Computed values

According to PBEsol, the hexagonal Y3PdAl3Si2(10-10) surface (space group P-62m) (5.9 Å thick) has a surface energy of 1.44 J/m2.

According to r2SCAN, the cubic MoCr(311) surface (space group Fd-3m) (3.6 Å thick) (remark: doubtful) has a surface energy of 3.16 J/m2.